First-principles data

Compound; Space group; Method; Result
TmCo6Ge6; P6/mmm; DFT (r2SCAN); "avg. Bader vol. (Tm) 13.4 Å³; avg. Bader vol. (Co) 11.5 Å³; avg. Bader vol. (Ge) 14.8 Å³"
MgPd2Ga2; P4/mbm; DFT (r2SCAN); "avg. Bader vol. (Mg) 6.6 Å³; avg. Bader vol. (Pd) 20.9 Å³; avg. Bader vol. (Ga) 15.4 Å³"
SrAgAs; P21/m; DFT (r2SCAN); "avg. Bader vol. (Sr) 19.0 Å³; avg. Bader vol. (Ag) 22.6 Å³; avg. Bader vol. (As) 30.0 Å³"
Hf3Pd7; C2/m; DFT (r2SCAN); "avg. Bader vol. (Hf) 12.9 Å³; avg. Bader vol. (Pd) 17.8 Å³"
TbCd2; P6/mmm; DFT (r2SCAN); "avg. Bader vol. (Tb) 19.9 Å³; avg. Bader vol. (Cd) 26.4 Å³"
La6InGa; P4/mmm; DFT (r2SCAN); "avg. Bader vol. (La) 29.3 Å³; avg. Bader vol. (In) 40.2 Å³; avg. Bader vol. (Ga) 35.3 Å³"
USc2NbC4; P2/m; DFT (r2SCAN); "avg. Bader vol. (U) 15.7 Å³; avg. Bader vol. (Sc) 9.5 Å³; avg. Bader vol. (Nb) 11.6 Å³; avg. Bader vol. (C) 14.3 Å³"
Mg3Zn2Ga; Cmmm; DFT (r2SCAN); "avg. Bader vol. (Mg) 6.5 Å³; avg. Bader vol. (Zn) 28.2 Å³; avg. Bader vol. (Ga) 30.9 Å³"
Sr2CeO4; Pbam; DFT (r2SCAN); "avg. Bader vol. (Sr) 17.1 Å³; avg. Bader vol. (Ce) 16.1 Å³; avg. Bader vol. (O) 16.0 Å³"
ScCoGe; Pnma; DFT (r2SCAN); "avg. Bader vol. (Sc) 10.9 Å³; avg. Bader vol. (Co) 15.3 Å³; avg. Bader vol. (Ge) 20.0 Å³"
KSeCN; P21/c; r²SCAN+rVV10; "avg. Bader vol. (K) 21.3 Å³; avg. Bader vol. (C) 11.5 Å³; avg. Bader vol. (N) 21.8 Å³; avg. Bader vol. (Se) 38.0 Å³"
TaNiAs2; P-3m1; DFT (r2SCAN); "avg. Bader vol. (Ta) 14.5 Å³; avg. Bader vol. (Ni) 10.9 Å³; avg. Bader vol. (As) 18.9 Å³"
SrScBi2; R-3m; r²SCAN+rVV10; "avg. Bader vol. (Sr) 21.2 Å³; avg. Bader vol. (Sc) 13.2 Å³; avg. Bader vol. (Bi) 47.4 Å³"
tetragonal Lu2Ge2O7; -; DFT (r2SCAN); "avg. Bader vol. (Lu) 11.8 Å³; avg. Bader vol. (Ge) 7.8 Å³; avg. Bader vol. (O) 14.2 Å³"
Ba2RhPd; P21/m; DFT (r2SCAN); "avg. Bader vol. (Ba) 30.2 Å³; avg. Bader vol. (Rh) 32.1 Å³; avg. Bader vol. (Pd) 30.6 Å³"
Sr3AlN3; P21/c; DFT (r2SCAN); "avg. Bader vol. (Sr) 18.0 Å³; avg. Bader vol. (Al) 4.2 Å³; avg. Bader vol. (N) 20.3 Å³"